Computed values

- C16H8N2 [P-1]: rVV10 (remark: doubtful: the cell isn't fully relaxed) directionally averaged hole effective mass (harmonic mean) 2.929 m₀